* Dy4HfMo3O14 (R-3): r2SCAN+U cell volume per atom 12 Å^3/atom
* Ni4ScLuB4C2 (P4/mmm): r²SCAN cell volume per atom 10 Å^3/atom
* GaPt (P-62m): r²SCAN cell volume per atom 18 Å^3/atom
* Ti2Nb2C3Cl2 (R-3m): vdW-DF3-opt2 cell volume per atom 13 Å^3/atom